Simulation summary

* In₂PAs in R3m, -2.4% (0001) biaxial strain: PBE+D3(BJ) V/N 26.4 Å^3/atom
* Na4MnSiF12 in R-3m: MACE-MPA-0 (machine-learned potential) V/N 13.0 Å^3/atom
* TaScBa₂O₆ in Pmm2, uniaxial strain ε = -3% along [100]: DFT (r2SCAN) longest center-to-vertex distance in the Ba coordination polyhedron 3.153 angstrom, mean ε_trans 0.904 %
* Sr2H3I in P-3m1, +1% uniaxial strain along [1-100]: DFT (LDA) (remark: doubtful) electron effective mass 0.70 m0
* ScInO₃ in C2/m: MACE-MPA-0 (machine-learned potential) isotropic shear modulus μ (Hill approximation) 43.29 GPa, Young's modulus (Voigt–Reuss–Hill average) 118.0 GPa, ν_H 0.363, longitudinal acoustic velocity (polycrystalline average) 6.164 km s⁻¹, transverse sound velocity v_t of the polycrystalline aggregate 2.860 km s⁻¹, θ_D^el 407.4 K
* BaCa2PAs in P4mm, -0.8% biaxial strain in the (100) plane: DFT-PBE c-axis lattice parameter 7.172 angstrom, D_calc 2.957 g cm⁻³, mean distance to the closest neighbouring atom 2.866 angstrom, shortest center-to-vertex distance in the P coordination polyhedron 2.741 angstrom, longest center-to-vertex distance in the P coordination polyhedron 3.029 angstrom, strain perpendicular to the (100) plane 0.468 %
* Cu₅Na₃O₄ in Cm: DFT-PBEsol unit-cell parameter a 5.727 angstrom, lattice constant b 6.043 angstrom, c-axis lattice parameter 9.524 angstrom, D_calc 4.559 g cm⁻³, mean distance to the closest neighbouring atom 1.940 angstrom, lattice parameter β (conventional cell) 95.14 °
* SnSi₃ in P3m1: r2SCAN+rVV10 calculated band gap 0.00 eV
* GaBP₂ in P4̄m2: DFT (r2SCAN) electron effective mass 0.26 m0
* MoNbSe₄, 2D sheet: DFT-PBE electron work function 5.48 eV
* Li₃AgSe₂ in Cmme: DFT-PBEsol ΔE_f -0.66 eV atom⁻¹
* HfZr2SiO8 in Pm: vdW-DF2 electron effective mass 0.77 m0